Calculated properties

At the r²SCAN+rVV10 level, an O atom (bonded to C; one of 3 alike) of intact adsorbed W(CO)6 on pristine β-Si₃N₄(0001) (coverage 0.67 per nm²) (remark: the surface is metastable, as it has a lower form) shows a d(O–C) of 1.15 Å and a vertical offset Δz from the highest non-H atom of the pre-adsorption surface of 4.0 Å.
At the DFT-PBEsol level, (B_Mg)_2(V_Mg)_1 in rock-salt MgO, 16-f.u. cell (lowest arrangement found, stress-free, space group Fmm2, pseudocubic axes a ≤ b ≤ c, single domain at 0 K and fixed strain) (remark: the same calculation in r2SCAN+rVV10 missed its lab check; r2SCAN+rVV10 misses the rise in permittivity seen in real (Be,Mg)O films) shows a lowest eigenvalue of ε(0) of 8.68, a second-largest principal static dielectric constant of 9.17 and a largest principal static dielectric constant of 12.3.
According to r²SCAN+rVV10, polar orthorhombic Hf₀.₅Zr₀.₅O₂ (space group Pca2_1) with 3.12% of the cations replaced by Sr and 6.25% by Ta (stress-free, one quasi-random Zr15Hf14Ta2SrO64 cell) has an effective coordination number around Sr of 6.9, an average bond length of Sr of 2.383 Å, an effective coordination number around O of 3.3 and an average bond length of O of 2.132 Å.
According to RPBE, an interstitial I atom (Iᵢ) in Ni (Fm3̄m) (ferromagnetic, most stable site, I takes a site of Ni and pushes that atom out, I next to 12 Ni, host Ni displaced off the lattice sites, I taken from HI with release of H2) (remark: not checked against measurements; the lowest interstitial has a host atom off its site, which may take a high barrier to reach; in the undisturbed crystal it would dissolve less, bind to vacancies more strongly and perhaps move faster; the small cell strains the interstitial, raising its energy) has a heat of solution without zero-point correction of 6.82 eV and a ZPE-corrected solution energy of 6.84 eV.
At the DFT-r2SCAN level, an O atom (bonded to 1 In, 1 Ga and 1 Zn; 2.96 Å from the defect) at interstitial H (charge +1; as a hydroxyl; nearest metals Zn at 2.4 Å, Ga at 2.4 Å, Zn at 2.6 Å, In at 2.7 Å and Ga at 3.3 Å) in amorphous In-Ga-Zn oxide (In:Ga:Zn = 1:1:4) (remark: not checked against measurements; a learned potential made the glass; includes a lasting rearrangement of the glass; without the cell's charged background, about 0.2 eV higher per unit of positive charge; with the core hole its sign may differ) shows an O 1s XPS binding energy shift (initial-state approximation) referenced to the mean of all O sites in the defect-free film of -0.04 eV and an initial-state chemical shift of the O 1s XPS binding energy from the same atom's defect-free value of 0.17 eV.
At the ωB97M-V//ωB97X-D3(BJ) level, the vapor-phase conversion of Ta(CH₃)₃Cl₂ and SiCl(CH₃)₃ into Ta(CH₃)₂Cl₃ and Si(CH₃)₄ by exchange of ligands (remark: not checked against measurements) shows an enthalpy of activation at 298 K (singlet pathway, from separated reactants) of 158.2 kJ/mol.
According to DFT-r2SCAN, GB diffusion of H in fcc Rh, Σ9 (114)[11̄0] symmetric tilt boundary (remark: this method missed its lab check) has an activation enthalpy of diffusion in the [11̄0] direction, including any defect formation enthalpy of 0.14 eV, an activation enthalpy of diffusion in the [221̄] direction, including any defect formation enthalpy of 0.60 eV, an activation energy difference relative to bulk diffusion, along the easiest direction of -0.23 eV and a lowest grain-boundary diffusion activation energy relative to bulk, including the segregation energy of -0.44 eV.
According to r²SCAN+rVV10//rev-vdW-DF2, Si₂H₆* dissociation into SiH₃SiH₂* and H* on the Si-terminated (112) surface of tetragonal WSi₂ with 16.9 preadsorbed F atoms per nm² (1.24 nm² cell) (remark: not checked against measurements; the surface itself rearranges; the layer rearranges into a lower form than its reference; the layer has a lower arrangement that the search missed; may include a further rebuilding of the surface) has a reaction energy with each species adsorbed separately of 0.19 eV.
According to DFT-r2SCAN, an O atom (bonded to 2 In and 1 Ga; 3.11 Å from the defect) at an O vacancy with one H 3.6 Å away (charge -1; as H on metal; the missing O was bonded to 3 In; the metals nearest to the vacant site are Ga at 1.7 Å, In at 1.7 Å, In at 2.3 Å, In at 3.1 Å and In at 3.1 Å) in amorphous oxide with a metal composition of In:Ga:Zn = 3:1:1 (remark: not checked against measurements; a learned potential made the glass; it may ionize in a larger cell; metals trap two of the electrons, and in HSE06 such forms are almost never as stable as charge +1; without the cell's charged background, about 0.2 eV higher per unit of positive charge; with the core hole its sign may differ) has an O 1s XPS binding energy shift (initial-state approximation) referenced to the mean of all O sites in the defect-free film of -0.18 eV and an initial-state chemical shift of the O 1s XPS binding energy from the same atom's defect-free value of 0.11 eV.
According to r²SCAN+rVV10, the reaction O-WF3(OH)2* + H2O → O-WF2(OH)3* + HF (co-reactant's ligand exchange; following O-H* + WF6 → O-WF5* + HF and then O-WF5* + H2O → O-WF4(OH)* + HF and then O-WF4(OH)* + H2O → O-WF3(OH)2* + HF; the grafted W is bonded to one O of the surface) on OH-terminated α-cristobalite SiO₂(101) with 4.9 OH nm⁻² as single silanols (1.63 nm² cell) (remark: charges from the smooth valence density) has an AIM charge of the reacting W atom in the transition structure of 3.19 e, an AIM charge of the reacting F atom in the transition structure of -0.79 e, an AIM charge of the reacting O atom in the transition structure of -1.26 e and an AIM charge of the reacting H atom in the transition structure of 0.69 e.
According to RPBE, Zr diffusion along the Σ5 (210)[001] symmetric tilt grain boundary in fcc Al (remark: the same calculation in r2SCAN missed its lab check; may depend on the cell's width) has an activation energy difference relative to bulk diffusion, along the easiest direction of -0.50 eV and a lowest grain-boundary diffusion activation energy relative to bulk, including the segregation energy of -0.83 eV.
According to DFT-r2SCAN, a Ga atom (with a share of the trapped electrons; neighbours O at 1.83, 1.88 and 1.93 Å; nearest metal Ga at 2.45 Å; 1.48 Å from the defect) at an O vacancy with one H 2.1 Å away (charge -1; as H on metal; the missing O was bonded to 3 Ga; the metals nearest to the vacant site are Ga at 1.5 Å, Ga at 1.6 Å, Ga at 2.1 Å, Ga at 3.2 Å and Zn at 3.3 Å) in amorphous Ga-Zn mixed oxide with a molar Ga-to-Zn ratio of 5:1 (remark: such values missed their lab check; a learned potential made the glass; metals trap two of the electrons) has a ⁷¹Ga C_Q of 19.5 MHz and a η (EFG) of 0.47.
According to DFT-PBEsol, Cr at the Σ13 (510)[001] symmetric tilt grain boundary in bcc Mo (one solute atom per 0.76 nm²) (remark: only its sign in r2SCAN was checked against measurements) has an effect of solute on work of separation, per solute atom, Rice-Wang (positive = cohesion-enhancing, negative = embrittling), without solute rearrangement to other surface sites of 0.39 eV.
According to LAK on r²SCAN geometries, an In atom (bonded to 5 O at 2.09 to 2.28 Å) in amorphous In-Zn mixed oxide with a molar In-to-Zn ratio of 5:1 (defect-free, quenched sample 3) (remark: such values missed their lab check, which had only other elements; a learned potential made the glass) has a ¹¹⁵In nuclear quadrupole coupling constant (C_Q) of 323 MHz.
According to RPBE ΔSCF on r²SCAN+rVV10 geometries, a C atom (bonded to 3 H and N; one of 6 alike) of intact adsorbed P(NMe2)3 on clean Cu(111) (coverage 1.14 per nm²) (remark: its lab check passed, but had no case like this; the hole is probably overscreened in this small cell) has a binding energy of the C 1s photoemission line (zero at the Fermi level, calibrated using one measured line) of 285.63 eV.
At the LAK on r²SCAN geometries level, an O atom (bonded to 1 In and 3 Ga; 3.11 Å from the defect) at interstitial H (charge -1; as a hydroxyl; nearest metals Ga at 2.5 Å, Ga at 2.6 Å, In at 2.8 Å, In at 3.0 Å and In at 3.1 Å) in amorphous In-Ga oxide (In:Ga = 1:2) (remark: such values missed their lab check; a learned potential made the glass; metals trap two of the electrons, and in HSE06 such forms are almost never as stable as charge +1; includes a lasting rearrangement of the glass) shows an oxygen-17 quadrupolar coupling C_Q of 2.44 MHz.
At the DFT-r2SCAN level, a Si vacancy with added 4 H near the interface of pseudomorphic Si0.75Ge0.25 on Si(001) (3.4 Å into the Si from interface 1) (remark: one site in one model; not checked against measurements) shows a dissociation energy into 4 free H atoms, Fermi level at midgap of Si₀.₇₅Ge₀.₂₅ of 12.24 eV and a binding energy w.r.t. 4 gas-phase H atoms (positive when bound), Fermi level at the conduction band edge of Si₀.₇₅Ge₀.₂₅ of 11.79 eV.
According to DFT-HSE06, the In-Zn pair (In_Si–Zn_Si) in diamond cubic Si (Fd3̄m) (in its lowest form at each charge) has an acceptor level (0/-) above E_v of 0.25 eV, a pressure derivative of the (0/-1) level position above the valence-band maximum of -2 meV/GPa and a linear pressure coefficient of E_CBM − ε(0/-1) of -16 meV/GPa.
At the r²SCAN+rVV10 level, Au(111) + 27.5 O/nm² (adsorbed on the bare surface) (0.87 nm² cell) (remark: a rebuilt layer, which a real surface needn't reach) shows a mean Bader charge on the unmodified surface, lifted Au bonded to 4 added O of 0.00 e, a ⟨q_Bader⟩ after modification, lifted surface Au bonded to 4 added O of 1.08 e, an Au–Au distance prior to modification, averaged over the intact back bonds of a lifted surface Au that ends up bound to 4 added O of 2.904 Å and a mean Au–Au back-bond length after modification (intact bonds, lifted surface Au bound to 4 added O) of 3.188 Å.
At the r²SCAN+rVV10 level, the reaction AsH2* → AsH* + H* (decomposition of an adsorbed fragment; the group's H moves to a surface P atom that is three or more bonds from its site) at two bonded surface atoms (In-AsH2 and P-H) on otherwise bare InP(110) (1.47 nm² cell) (remark: not checked against measurements) shows a reaction energy (negative = exothermic) of 0.58 eV.
At the DFT-r2SCAN level, an In atom (bonded to 6 O; 2.51 Å from the defect) at interstitial H (charge +1; as a hydroxyl; nearest metals In at 2.5 Å, In at 2.5 Å, In at 2.6 Å, In at 2.9 Å and Ga at 3.0 Å) in amorphous In-Ga mixed oxide with a molar In-to-Ga ratio of 2:1 (remark: such values missed their lab check, which had only other elements; a learned potential made the glass) shows a ¹¹⁵In nuclear quadrupole coupling constant (C_Q) of -73 MHz and a η (EFG) of 0.78.
At the DFT-HSE06 level, a Nb dopant on a Ge site (Nb_Ge) in Ge4 S3 Se1 (P1̄) (an ordered alloy, on the 2i site with 3 S neighbours at a mean 2.44 Å) (remark: less sure for a partly filled d or f shell; a charge may not be stable) shows a double donor level (2+/+) above E_v of 0.05 eV, a double donor level (2+/+) below E_c of 1.59 eV, a double acceptor level (-/2-) above E_v of 1.59 eV and a double acceptor level (-/2-) below E_c of 0.05 eV.
At the r²SCAN+rVV10//rev-vdW-DF2 level, HI* → H* + I* bond scission on Al-terminated Al₃Ta (110) pre-covered with 6.5 I nm⁻² (1.4 nm² cell) (remark: not checked against measurements; the surface itself rearranges; the layer rearranges into a lower form than its reference; the layer rearranges into a higher form than its reference, and a lower one may exist; an adsorbed state may be short-lived; the layer has a lower arrangement that the search missed; the products may have a lower form, or attract) shows a reaction energy with each species adsorbed separately of -0.40 eV.
According to r²SCAN on r²SCAN+rVV10 geometries, a (110) slab in vacuum with 4 cation layers cleaved from bulk α-PbO₂-type TiO₂ (space group Pbcn) (indexed on a 4.5 × 5.5 × 4.9 Å cell, with 3 H2O taken up on each face per 35 Å² cell) (remark: not checked against measurements; these methods wrongly put other TiO2 phases below rutile) has a total energy minus the energies of bulk rutile (P42/mnm) and isolated H₂O at 0 K of -120.8 meV per cation and a bulk energy of the corresponding polymorph with respect to rutile (P42/mnm) of -19.5 meV per cation.